First-principles data

* an O vacancy with 2 N in place of 2 O beside it near the interface of amorphous Al2O3 on bixbyite In2O3(001), 0.0 Å into the bixbyite In2O3 from interface 1: HISS (remark: one site in one model; one charge is only metastable; includes a wider rearrangement of the stack; the same calculation in HSE06 missed its lab check) position of the +3/+2 defect level above the bixbyite In<sub>2</sub>O<sub>3</sub> valence band maximum 3.64 eV